At the BEEF-vdW on rev-vdW-DF2 geometries level, an ordered monolayer of the carboxylic acid C13H26O2 (R-COOH → RCOO* + H*, R = dodecyl, H* on a surface anion) on bare monoclinic WO3(001) (remark: not checked against measurements; a small difference, which magnifies errors; at one density or more, protons moved, so the layer isn't quite the equation's product) shows a reaction energy per added molecule (on going from 1.84 to 3.69 per nm², negative if favourable) of -1.7 eV.

According to optB88-vdW//r2SCAN+rVV10, an inhibitor layer of bis(dimethylamino)dimethylsilane (bound by SiMe2(NMe2)2 + H* → SiC4H12N* + C2H7N) on hydroxylated monoclinic ZrO2 (-111) surface with a bridging OH density of 4.5 nm⁻² (surface cell area 1.33 nm²) (remark: r2SCAN+rVV10 missed its lab check on layers' densities and losses) has a reaction energy per added molecule (from 0 to 0.8 per nm²) of -1.58 eV, a reaction energy per added molecule (from 0.8 to 1.5 per nm²) of -1.74 eV, a reaction energy per added molecule (from 1.5 to 2.3 per nm²) of -1.59 eV and a reaction energy per added molecule (from 2.3 to 3 per nm²) of 0.43 eV.

At the optB88-vdW on rev-vdW-DF2 geometries level, an ordered monolayer of the sulfonic acid C10H5F17O3S (R-SO3H → RSO3* + H*, R = 1H,1H,2H,2H-perfluorodecyl, H* on a surface anion) on clean alpha-Al2O3 (0001) (remark: not checked against measurements; a small difference, which magnifies errors) shows a reaction energy per added molecule (on going from 2.56 to 3.41 per nm², negative if favourable) of -4.0 eV.

According to r2SCAN+rVV10 on rev-vdW-DF2 geometries, an ordered monolayer of the phosphonic acid C18H39O3P (R-PO(OH)2 → RPO3* + H2, R = octadecyl) on pristine Mo(110) (remark: not checked against measurements; a small difference, which magnifies errors) has a reaction energy per added molecule (on going from 3.58 to 4.09 per nm², negative if favourable) of -4.2 eV and a reaction energy per added molecule (on going from 4.09 to 4.77 per nm², negative if favourable) of -4.5 eV.

According to r2SCAN+rVV10 on rev-vdW-DF2 geometries, an ordered monolayer of the phosphonic acid C12H11O3P (R-PO(OH)2 → RPO3H* + ½ H2, R = biphenyl-4-yl) on pristine Cu(100) (remark: not checked against measurements; a small difference, which magnifies errors; at one density or more, a proton has passed between the heads, so the equation gives their average form) has a reaction energy per added molecule (on going from 4.51 to 5.26 per nm², negative if favourable) of -0.8 eV.

According to optB88-vdW//r2SCAN+rVV10, an inhibitor layer of p-toluidine (bound by toluidine → C7H8N* + ½ H2) on bare Ru(0001) surface (surface cell area 1.57 nm²) (remark: r2SCAN+rVV10 missed its lab check on layers' densities and losses) has a reaction energy per added molecule (from 0 to 0.6 per nm²) of -2.37 eV, a reaction energy per added molecule (from 0.6 to 1.3 per nm²) of -2.24 eV, a reaction energy per added molecule (from 1.3 to 1.9 per nm²) of -2.18 eV and a reaction energy per added molecule (from 1.9 to 2.5 per nm²) of -0.24 eV.

According to rev-vdW-DF2, an ordered monolayer of the thiol C11H22S (R-SH → RS* + H*, R = undec-10-enyl, H* on a surface anion) on pristine m-HfO2(-111) (remark: not checked against measurements; a small difference, which magnifies errors; at one density or more, protons moved, so the layer isn't quite the equation's product) has a reaction energy per added molecule (on going from 2.29 to 4.58 per nm², negative if favourable) of -1.5 eV.

According to rev-vdW-DF2, an ordered monolayer of the thiol C11H24S (R-SH → RS* + H*, R = undecyl, H* on a surface anion) on clean (101) facet of anatase-phase TiO2 (remark: not checked against measurements; a small difference, which magnifies errors; at one density or more, protons moved, so the layer isn't quite the equation's product) has a reaction energy per added molecule (on going from 2.58 to 3.45 per nm², negative if favourable) of -1.2 eV and a reaction energy per added molecule (on going from 3.45 to 5.17 per nm², negative if favourable) of -1.6 eV.

At the RPBE//r2SCAN+rVV10 level, an inhibitor layer of 1,2,4-triazole (bound by triazole → C2H2N3* + ½ H2) on bare TiN(100) (1.78 nm² cell) (remark: r2SCAN+rVV10 missed its lab check on layers' densities and losses) shows a reaction energy per added molecule (from 3.9 to 4.5 per nm²) of -0.57 eV, a reaction energy per added molecule (from 4.5 to 5 per nm²) of 0.48 eV, a reaction energy per added molecule (from 5 to 5.6 per nm²) of 0.78 eV and a reaction energy per added molecule (from 5.6 to 6.2 per nm²) of 3.10 eV.

According to r2SCAN+rVV10 on rev-vdW-DF2 geometries, an ordered monolayer of the silanetriol C11H26O3Si (O-H* + R-Si(OH)3 → O-Si(OH)2R* + H2O, R = undecyl) on α-SiO2(0001) (quartz) bearing 9.7 geminal Si-OH groups per nm² (remark: not checked against measurements; the silanes aren't cross-linked; a small difference, which magnifies errors; at one density or more, includes a rearrangement of the surface) has a reaction energy per added molecule (on going from 3.25 to 4.87 per nm², negative if favourable) of -1.6 eV.

At the BEEF-vdW on rev-vdW-DF2 geometries level, an ordered monolayer of the alcohol C10H5F17O (R-OH → RO* + H*, R = 1H,1H,2H,2H-perfluorodecyl, H* on a surface anion) on pristine (111) face of Cu2O (remark: not checked against measurements; a non-stoichiometric surface may be more stable; a small difference, which magnifies errors; at one density or more, protons moved, so the layer isn't quite the equation's product; at one density or more, includes a rearrangement of the surface; at one density or more, the reference surface relaxed to a lower form) shows a reaction energy per added molecule (on going from 1.61 to 2.15 per nm², negative if favourable) of -1.7 eV.

According to BEEF-vdW on rev-vdW-DF2 geometries, an ordered monolayer of the phosphonic acid C12H11O3P (R-PO(OH)2 → RPO3H* + ½ H2, R = biphenyl-4-yl) on pristine W(110) (remark: not checked against measurements; a small difference, which magnifies errors) has a reaction energy per added molecule (on going from 3.54 to 4.04 per nm², negative if favourable) of -2.6 eV and a reaction energy per added molecule (on going from 4.04 to 4.72 per nm², negative if favourable) of -2.9 eV.

At the r2SCAN+rVV10 level, an inhibitor layer of butylphosphonic acid (bound by BuPO3H2 → PC4H10O3* + ½ H2) on bare Co(0001) surface (surface cell area 1.47 nm²) (remark: this method missed its lab check on layers' densities and losses) shows a reaction energy per added molecule (from 0 to 0.7 per nm²) of -2.06 eV, a reaction energy per added molecule (from 0.7 to 1.4 per nm²) of -2.06 eV, a reaction energy per added molecule (from 1.4 to 2 per nm²) of -2.70 eV, a reaction energy per added molecule (from 2 to 2.7 per nm²) of -2.01 eV, a reaction energy per added molecule (from 2.7 to 3.4 per nm²) of -1.86 eV and a reaction energy per added molecule (from 3.4 to 4.1 per nm²) of -2.10 eV.

According to optB88-vdW on rev-vdW-DF2 geometries, an ordered monolayer of the thiol C8H18S (R-SH → RS* + H*, R = octyl, H* on a surface anion) on bare wurtzite ZnO(10-10) (remark: not checked against measurements; a small difference, which magnifies errors) has a reaction energy per added molecule (on going from 2.98 to 3.98 per nm², negative if favourable) of -2.5 eV and a reaction energy per added molecule (on going from 3.98 to 4.47 per nm², negative if favourable) of -2.0 eV.

According to r2SCAN+rVV10, an inhibitor layer of phenol (bound by phenol → C6H5O* + H*, opening a bond of the surface) on amorphous Si3N4 with 4.3 NH2 and 4.3 NH per 100 Å² of surface (surface cell area 1.16 nm²) (remark: this method missed its lab check on layers' densities and losses; one patch of a glass that a learned potential made; sensitive to the site; the slab has a lower form) has a reaction energy per added molecule (from 0 to 0.9 per nm²) of -1.89 eV, a reaction energy per added molecule (from 0.9 to 1.7 per nm²) of -1.81 eV and a reaction energy per added molecule (from 1.7 to 2.6 per nm²) of -1.15 eV.